{"compound": "Al2Fe4Pd", "space_group": "R-3m, rhombohedral", "system": "pressure: 2 GPa", "method": "GGA-PBEsol", "atomic volume [Å3/atom]": 12.0}
{"compound": "Fe5GeNi6", "space_group": "C2/m, monoclinic", "method": "MACE-MPA-0 (machine-learned potential)", "atomic volume [Å3/atom]": 11.5}
{"compound": "CoNi5Pt2", "space_group": "I4/mmm, tetragonal", "system": "[001] axis strained uniaxially by -0.75%", "method": "EAM (force field)", "atomic volume [Å3/atom]": 11.7}
{"compound": "ordered Cs0.25Li0.75TaS3", "space_group": "Im-3, cubic", "method": "r²SCAN", "atomic volume [Å3/atom]": 19.9}